Calculated properties

Q: What does LAK with a full core hole on r2SCAN geometries give for an O atom (neighbours Ga at 1.85 Å (which has 4 O), Ga at 1.90 Å (4 O), In at 2.16 Å (6 O)) in amorphous InGaZnO4 of low density (5.53 g/cm³) (defect-free, quenched sample 2, 1 eV broadening, energy scale calibrated to ZnO's measured peak) (remark: such values missed their lab check; a learned potential made the glass)?
A: The onset energy of the oxygen K-edge NEXAFS spectrum at the 0.25 Mb level is 532.59 eV, the centroid energy of the O K-edge absorption spectrum between 528 and 548 eV is 538.51 eV, the O K-edge XANES peak energy (peak 1 of 2) is 534.8 eV and the position of the 2nd of 2 oxygen K-edge absorption peaks is 544.9 eV.